Calculated properties

The N-Li pair (N_O–Li_i) in monoclinic hafnium oxide (0 charge state, on the oxygen site with 4 hafnium neighbors between 2.14 and 2.25 Å) was studied in DFT (r2SCAN), where its Bader effective charge of an individual Hf atom at a distance of 2.0 Å from the defect center equals 2.56 e, its Bader effective charge of an individual O atom at a distance of 2.2 Å from the defect center equals -1.34 e, its Bader effective charge of an individual O atom at a distance of 2.3 Å from the defect center equals -1.33 e, its Bader effective charge of an individual Hf atom at a distance of 2.3 Å from the defect center equals 2.61 e, its O Bader charge (mean of 4 atoms, 2.6 Å from defect centre) equals -1.35 e and its Bader effective charge of an individual Hf atom at a distance of 2.6 Å from the defect center equals 2.60 e.